DFT results

cyclo[CH(SiCl2)CHCHCHCH] adsorbate on the Si-terminated (110) surface of Mo3Si | optB88-vdW//rev-vdW-DF2 (remark: the same calculation in rev-vdW-DF2 missed its lab check) | formation energy ΔE_f with respect to gaseous HCl, SiH4, CH4 and H2: 2.14 eV
non-crystalline Ga-Zn oxide of metal composition Ga:Zn = 1:2, Zn atom (bonded to 4 O; 2.48 Å from the defect) at an O vacancy holding two H (charge +2; as one H on metal and a hydroxyl; the missing O was bonded to 2 Ga and 1 Zn; nearest metals Ga at 1.8 Å, Ga at 1.9 Å, Zn at 2.3 Å, Zn at 2.7 Å and Zn at 3.6 Å) | r2SCAN meta-GGA (remark: such values missed their lab check; a learned potential made the glass; the sign means little, as η is near 1) | C_Q(⁶⁷Zn): -19.2 MHz | EFG asymmetry parameter η: 0.95